DFT results

compound & system & theory & remark & ΔEf (charge -1) [eV] \\
\hline
substitutional Cl on the O site in amorphous Ga-Zn-O (Ga:Zn = 1:5) & O site with Ga–O = 1.84 Å and Zn–O = 1.96, 2.06, 2.15 Å before defect formation, EF = E_CBM, chemical potentials from ½Cl2 and ½O2 & r2SCAN & a learned potential made the glass; not checked against measurements; one site in one model; the ion has left its site, so it's more like an interstitial near a neutral vacancy & 1.99 \\
F interstitial in amorphous In-Ga-O (In:Ga = 1:1) & fluoride site at q = -1, bond lengths F–Ga 1.97 Å and F–In 2.24 Å, EF at the CBM, referenced to ½F2 & DD-PBE0 & a learned potential made the glass; not checked against measurements; one site in one model & -3.58 \\